Crystal	Space group	System	Theory	Remark	Result	experiment
rutile IrO₂	-	substitutional Ga impurity at the Ir site (GaIr), substitution level 1/8	r2SCAN meta-GGA	-	cell length a 4.506 Å; length of lattice vector c 3.155 Å; average distance from the dopant site to its 6 nearest neighbors 1.973 Å; change in average atomic volume -0.816 %	-
orthorhombic SnZrS₄ (110)	Imma	d_slab = 5.1 Å	DFT (PBE)	-	electron affinity 4.97 eV	-
fcc Ti (110)	-	d_slab = 5.7 Å	MEAM (force field)	-	specific surface energy 2.58 J/m2	Ti (phase not stated): mean surface energy 1.7 J/m² (high temperature, printed temperature unit doubtful)
CsCl-type AlCo (110)	-	d_slab = 6.0 Å	DFT (PBEsol)	-	mean density of states in a window of roughly ±0.2 eV centred on E_F 0.864 states/eV per atom	-
3R-WS2	R3m	sheet, 1 layer	r²SCAN+D3(BJ)-ATM	-	electron affinity 3.97 eV	-
cubic ordered Mg₂Si₀.₂₅Ge₀.₇₅	Pm-3m	-	r2SCAN meta-GGA	-	bulk modulus K 57 GPa	-
monoclinic WSTe	Cm	freestanding sheet, 2 monolayers	DFT-LDA	doubtful	ionization potential 5.56 eV	-
monoclinic PtIrGeSi (010)	P2₁/m	d_slab = 3.6 Å	DFT-LDA	-	mean density of states in a window of roughly ±0.2 eV centred on E_F 0.451 states/eV per atom	-
B20 BeAu	-	substitutional In impurity at the Au site (InAu), x_In = 6.25%	DFT (PBEsol)	-	cell length a 4.678 Å; average distance from the dopant site to its 7 nearest neighbors 2.697 Å; change in average atomic volume 1.301 %	-
stannite GaZn₂CuS₄	-	substitutional Sn impurity at the Ga site (SnGa), substitution level 1/4	PET-OMat-S (machine-learned potential)	-	substitutional energy 1.66 eV	-
monoclinic AgP₂SbSe₆	C2	freestanding sheet, thickness 1 layer	HSE06@PBE	-	calculated bandgap 2.28 eV	-
orthorhombic TiGeO₄ (100)	Cmmm	d_slab = 12.8 Å	DFT (PBEsol)	-	calculated E_g (direct) 1.584 eV	-
tetragonal MgC₂ (001)	I4/mmm	d_slab = 8.4 Å	r2SCAN meta-GGA	-	calculated E_g (direct) 3.103 eV	-
orthorhombic NiPtSi₂ (010)	Pmc2₁	d_slab = 17.4 Å	DFT (PBEsol)	-	mean nearest-neighbour (NN) spacing 2.315 Å; extent of the slab's atomic coordinates along the surface normal 16.04 Å; minimum distance between any two atoms 2.260 Å	-
monoclinic HfSSe	P2/m	freestanding sheet, 2 monolayers	PBE+D3(BJ)	-	electron affinity 5.21 eV	-
monoclinic MoWTaS₆	Cm	freestanding sheet, thickness 1 layer	DFT-LDA	-	mean density of states in a window of roughly ±0.2 eV centred on E_F 0.351 states/eV per atom	-
zinc blende CuO	-	substitutional N impurity at the O site (NO), x_N = 25%	DFT (PBE)	-	mean density of states in a window of roughly ±0.4 eV centred on E_F 0.798 states/eV per atom	-
NbVO5	Pmn21	(100) surface, 7.4 Å film	SevenNet-l3i5 (machine-learned potential)	-	specific surface energy 0.39 J/m2	-
tetragonal Cr₂Nb₂CN (110)	P4mm	d_slab = 8.6 Å	WC	-	work function Φ 4.00 eV	-
InAl2P3	Imm2	(100) surface, 7.9 Å film	r2SCAN meta-GGA	-	specific surface energy 0.91 J/m2	-
orthorhombic ordered W₀.₅Mo₀.₅S₂	Pmmn	freestanding sheet, 3 monolayers	DFT-LDA	-	cleaving energy 0.29 J/m2	-
matlockite PbFCl (100)	P4/nmm	d_slab = 4.0 Å	HSE06@PBE	-	electron affinity 2.79 eV	-
trigonal ordered NbS₀.₇₅Se₁.₂₅	P3m1	-	PBE+D3(BJ)	-	cell length a 3.379 Å; length of lattice vector c 23.80 Å	-
hexagonal ordered Ge₁.₅Si₁.₅N₄	P-6	-	mBJ	-	calculated width of the largest electronic gap close to E_F 4.665 eV; calculated energy separation between the highest filled and lowest empty states 4.665 eV	-